{"formula": "LuCu4In", "sg": "F-43m", "xc": "HSE06", "calculated band gap E_g [eV]": 0.00}
{"formula": "rhombohedral Mg5SSeTe3", "sg": "R3m, no. 160", "case": "under uniaxial strain of -0.8% in the [0001] direction", "xc": "r²SCAN", "mean lateral strain ε_lat [%]": 0.229}